First-principles data

At the LDA level, a (11-20)-oriented surface of BiGaTeO₆ (#149) (10.4 Å film) shows an E_vac − E_CBM of 5.14 eV.
According to GGA-PBEsol, a slab cut parallel to the (10-11) plane of Rb₂HfCl₆ (about 12 Å thick ({111} on the underlying cubic axes), with Tl for the outermost Rb) has an E_vac − E_CBM of 3.45 eV.
According to GGA-PBEsol, a (010)-oriented surface of Al₂PN (#8) (10.4 Å film) has an E_vac − E_CBM of 3.28 eV.
At the LDA level, a (100)-oriented surface of TlGaSe₂ (#140) (4.0 Å film) shows an E_vac − E_CBM of 5.01 eV.
At the HSEsol level, a (010)-oriented surface of La₂ScTiO₆ (#14) (11.3 Å film) (remark: doubtful: this k-mesh is coarse for a metal) shows an E_vac − E_CBM of 1.70 eV.
At the LDA level, a (11-20)-oriented surface of YTlGeBr₆ (#149) (7.2 Å film) shows an E_vac − E_CBM of 3.66 eV.
At the HSE level, a two-dimensional crystal of Mn₃PtS₈ (#166) (1 layer) shows an E_vac − E_CBM of 5.31 eV.
At the r²SCAN level, a (010)-oriented surface of BiAlTe₃ (#11) (12.4 Å film) shows an E_vac − E_CBM of 4.13 eV.